First-principles data

Task: estimate the r²SCAN result for Mg₂Zn₅Te₇ (Imm2, #44).
Answer: unit-cell parameter a 4.383 Å, length of lattice vector b 30.78 Å and c-axis length 6.229 Å

Q: What does r²SCAN give for arsenic incorporated on the sulfur sublattice (next to 2 In, 3 Na and 1 Tl) in Na₂TlInS₄ (P2/m, #10) (1 of 16 replaced)?
A: The unit-cell parameter a is 6.681 Å, the length of lattice vector b is 3.933 Å, the c-axis length is 7.038 Å, the mean distance between the dopant and its 6 nearest neighbours is 2.895 Å and the relative change in volume per atom is 1.278 %.

Task: estimate the r²SCAN result for BaRuP (P4/nmm, #129).
Answer: unit-cell parameter a 4.056 Å, c-axis length 10.01 Å, calculated density 5.433 g/cm3, average nearest-neighbor distance ⟨d_NN⟩ 2.665 Å and minimum nearest-neighbour distance 2.331 Å

Task: estimate the r²SCAN result for Ag substituting for Pd (11-fold site) in hexagonal Pd2Ge (P-62m) (8.33% Ag).
Answer: unit-cell parameter a 6.720 Å, c-axis length 3.490 Å, mean distance between the dopant and its 11 nearest neighbours 2.835 Å and relative change in volume per atom 1.144 %

Task: estimate the rVV10 result for rhenium incorporated on the zirconium sublattice in 1T-zirconium ditelluride (1 of 9 replaced).
Answer: unit-cell parameter a 3.956 Å, c-axis length 6.783 Å, mean distance between the dopant and its 6 nearest neighbours 2.826 Å and relative change in volume per atom -2.240 %

Task: estimate the r²SCAN result for Sc₂CrPt₉ (P4/mmm, #123).
Answer: unit-cell parameter a 3.949 Å and c-axis length 11.89 Å

Task: estimate the r²SCAN result for Ir₇SbSi₁₀ (Cm, #8) (near pair).
Answer: unit-cell parameter a 12.04 Å, length of lattice vector b 7.505 Å, c-axis length 12.76 Å and shortest Sb–Sb distance 2.909 Å

Task: estimate the r²SCAN result for a two-dimensional (2D) nanosheet of ordered InSe₀.₇₅S₀.₂₅.
Answer: unit-cell parameter a 3.997 Å, length of lattice vector b 6.921 Å and distance between the outermost atomic planes 5.367 Å

Q: What does r²SCAN give for tungsten incorporated on the indium sublattice in Cu3Au-type Pt₃In (1 of 8 replaced)?
A: The unit-cell parameter a is 4.005 Å, the mean distance between the dopant and its 12 nearest neighbours is 2.757 Å and the relative change in volume per atom is -0.734 %.

Task: estimate the r²SCAN result for gold incorporated on the lithium sublattice (next to 4 Li and 4 Ni) in Li₂NiIn (F-43m, #216) (1 of 16 replaced).
Answer: unit-cell parameter a 6.158 Å, mean distance between the dopant and its 8 nearest neighbours 2.648 Å and relative change in volume per atom 0.034 %

Task: estimate the GGA-PBEsol result for N substituting for B in YIr3B2 (P6/mmm) (1 in 12).
Answer: unit-cell parameter a 5.460 Å, c-axis length 3.105 Å, mean distance between the dopant and its 6 nearest neighbours 2.280 Å and relative change in volume per atom 0.668 %

Q: What does r²SCAN give for SrPt₃Si₂ (P6₃/mmc, #194)?
A: The unit-cell parameter a is 4.189 Å, the c-axis length is 14.66 Å, the calculated density is 10.87 g/cm3, the average nearest-neighbor distance ⟨d_NN⟩ is 2.625 Å and the minimum nearest-neighbour distance is 2.421 Å.

Task: estimate the r²SCAN result for calcium incorporated on the yttrium sublattice in yttrium orthovanadate (Cmcm, #63) (dopant: Ca, 25%).
Answer: unit-cell parameter a 5.749 Å, length of lattice vector b 8.701 Å, c-axis length 7.242 Å, mean distance between the dopant and its 6 nearest neighbours 2.360 Å and relative change in volume per atom 1.232 %

Task: estimate the GGA-PBEsol result for aluminum incorporated on the gallium sublattice in Ti₆Ga₂C (Fm-3m, #225) (1 of 8 replaced).
Answer: unit-cell parameter a 8.110 Å, mean distance between the dopant and its 12 nearest neighbours 2.878 Å and relative change in volume per atom 0.282 %

Q: What does r²SCAN give for vanadium incorporated on the germanium sublattice in spinel nickel germanate (1 of 4 replaced)?
A: The unit-cell parameter a is 8.232 Å, the mean distance between the dopant and its 4 nearest neighbours is 1.821 Å and the relative change in volume per atom is 0.379 %.

Task: estimate the r²SCAN result for Al substituting for Ni in MoRu2Ni (P4/mmm) (1 in 8).
Answer: unit-cell parameter a 3.840 Å, c-axis length 3.622 Å, mean distance between the dopant and its 12 nearest neighbours 2.707 Å and relative change in volume per atom 0.971 %

Q: What does r²SCAN give for VB₃ (C2/m, #12)?
A: The unit-cell parameter a is 7.588 Å, the length of lattice vector b is 2.942 Å, the c-axis length is 5.890 Å, the calculated density is 4.492 g/cm3, the average nearest-neighbor distance ⟨d_NN⟩ is 1.843 Å and the conventional unit-cell parameter β is 110.3 degrees.

Task: estimate the HSE result for As substituting for O in Li2O (Pnma) (1 in 16).
Answer: unit-cell parameter a 5.208 Å, length of lattice vector b 3.152 Å, c-axis length 6.047 Å, mean distance between the dopant and its 7 nearest neighbours 2.397 Å and relative change in volume per atom 9.750 %

Q: What does HSE give for Rb2PdO2 (Immm)?
A: The unit-cell parameter a is 3.174 Å, the length of lattice vector b is 6.231 Å and the c-axis length is 9.099 Å.

Task: estimate the r²SCAN result for platinum incorporated on the palladium sublattice (site 1 of 3) in Pd₄NiCuSn₂ (Pmmm, #47) (dopant: Pt, 25%).
Answer: unit-cell parameter a 3.899 Å, length of lattice vector b 4.023 Å, c-axis length 7.727 Å, mean distance between the dopant and its 12 nearest neighbours 2.783 Å and relative change in volume per atom 0.290 %

Task: estimate the r²SCAN result for Nb₂VPd₉ (P4/mmm, #123).
Answer: unit-cell parameter a 3.939 Å and c-axis length 11.75 Å

Q: What does r²SCAN give for mercury incorporated on the indium sublattice (site 1 of 3) in Sc₂In₃GaN₆ (P3m1, #156) (1 of 9 replaced)?
A: The unit-cell parameter a is 3.234 Å, the c-axis length is 15.68 Å, the mean distance between the dopant and its 6 nearest neighbours is 2.427 Å and the relative change in volume per atom is 0.878 %.

Task: estimate the r²SCAN result for Ti₄NbGa₃ (I4/mcm, #140).
Answer: unit-cell parameter a 10.20 Å, c-axis length 5.043 Å, calculated density 6.246 g/cm3, average nearest-neighbor distance ⟨d_NN⟩ 2.644 Å and minimum nearest-neighbour distance 2.522 Å

Task: estimate the r²SCAN result for cadmium incorporated on the thallium sublattice in TlBiSSe (R3m, #160) (1 of 7 replaced).
Answer: unit-cell parameter a 4.285 Å, c-axis length 21.35 Å, mean distance between the dopant and its 6 nearest neighbours 2.887 Å and relative change in volume per atom -1.446 %